First-principles data

r2SCAN+rVV10 predicts that Pbcn MgTe2O5(001) on P42/nmc ZrO2(001) has an ideal work of separation of 0.391 J m⁻², a minimum atom–atom distance between film and substrate of 2.20 Å and a dipole potential step across the interface of -1.72 eV.

r2SCAN+rVV10 predicts that a PtSe2(0001) [P-3m1]/Bi2Te3(0001) [R-3m] stack (remark: this method failed a lab check: work of separation) has an ideal work of separation of 0.266 J m⁻².